* Ac4NiGa3O12 (I4/mmm): r2SCAN+U average atomic basin volume of nickel from Bader analysis 7.2 Å³, average atomic basin volume of gallium from Bader analysis 6.5 Å³, average atomic basin volume of actinium from Bader analysis 19.6 Å³, average atomic basin volume of oxygen from Bader analysis 11.5 Å³
* C5H11F4N2P (#2): r2SCAN+rVV10 average atomic basin volume of carbon from Bader analysis 8.1 Å³, average atomic basin volume of hydrogen from Bader analysis 6.0 Å³, average atomic basin volume of phosphorus from Bader analysis 3.0 Å³, average atomic basin volume of nitrogen from Bader analysis 10.6 Å³, average atomic basin volume of fluorine from Bader analysis 14.2 Å³
* Cs3H8Rb5 (#166): r2SCAN+rVV10 average atomic basin volume of cesium from Bader analysis 41.6 Å³, average atomic basin volume of rubidium from Bader analysis 32.1 Å³, average atomic basin volume of hydrogen from Bader analysis 20.5 Å³
* Mn2ScO6 (P-31m): r2SCAN+U average atomic basin volume of manganese from Bader analysis 6.4 Å³, average atomic basin volume of scandium from Bader analysis 8.5 Å³, average atomic basin volume of oxygen from Bader analysis 11.8 Å³
* AuPd3Zr8 (#123): DFT (r2SCAN) average atomic basin volume of zirconium from Bader analysis 17.8 Å³, average atomic basin volume of palladium from Bader analysis 23.5 Å³, average atomic basin volume of gold from Bader analysis 25.7 Å³
* Y(CO3)2 (I-42d): DFT (r2SCAN) average atomic basin volume of yttrium from Bader analysis 12.0 Å³, average atomic basin volume of carbon from Bader analysis 3.1 Å³, average atomic basin volume of oxygen from Bader analysis 14.3 Å³
* ZnAlB (P-3m1): DFT (r2SCAN) average atomic basin volume of zinc from Bader analysis 16.8 Å³, average atomic basin volume of aluminum from Bader analysis 8.3 Å³, average atomic basin volume of boron from Bader analysis 10.9 Å³
* HfN4Sc4 (#166): DFT (r2SCAN) average atomic basin volume of scandium from Bader analysis 11.0 Å³, average atomic basin volume of hafnium from Bader analysis 10.8 Å³, average atomic basin volume of nitrogen from Bader analysis 13.8 Å³
* CuIn4S8Sn (#160): DFT (r2SCAN) average atomic basin volume of copper from Bader analysis 15.4 Å³, average atomic basin volume of indium from Bader analysis 16.3 Å³, average atomic basin volume of tin from Bader analysis 17.0 Å³, average atomic basin volume of sulfur from Bader analysis 26.9 Å³
* Cl2I2Pt (#65): r2SCAN+rVV10 average atomic basin volume of platinum from Bader analysis 17.2 Å³, average atomic basin volume of iodine from Bader analysis 33.4 Å³, average atomic basin volume of chlorine from Bader analysis 27.5 Å³
* PrNiSb2 (P4/nmm): DFT (r2SCAN) average atomic basin volume of praseodymium from Bader analysis 21.3 Å³, average atomic basin volume of nickel from Bader analysis 14.6 Å³, average atomic basin volume of antimony from Bader analysis 30.0 Å³
* AuCa6Pt5 (#71): DFT (r2SCAN) average atomic basin volume of calcium from Bader analysis 12.7 Å³, average atomic basin volume of platinum from Bader analysis 30.0 Å³, average atomic basin volume of gold from Bader analysis 29.0 Å³
* GaO3Sc (#148): DFT (r2SCAN) average atomic basin volume of scandium from Bader analysis 8.4 Å³, average atomic basin volume of gallium from Bader analysis 7.2 Å³, average atomic basin volume of oxygen from Bader analysis 12.5 Å³
* As2CaPd5 (#71): DFT (r2SCAN) average atomic basin volume of calcium from Bader analysis 14.0 Å³, average atomic basin volume of palladium from Bader analysis 18.3 Å³, average atomic basin volume of arsenic from Bader analysis 17.3 Å³
* CaSeTeY (#160): r2SCAN+rVV10 average atomic basin volume of calcium from Bader analysis 14.1 Å³, average atomic basin volume of yttrium from Bader analysis 16.8 Å³, average atomic basin volume of tellurium from Bader analysis 42.4 Å³, average atomic basin volume of selenium from Bader analysis 35.4 Å³
* Cl6CuNaZn2 (#15): r2SCAN+rVV10 average atomic basin volume of sodium from Bader analysis 9.2 Å³, average atomic basin volume of copper from Bader analysis 15.4 Å³, average atomic basin volume of zinc from Bader analysis 12.5 Å³, average atomic basin volume of chlorine from Bader analysis 30.4 Å³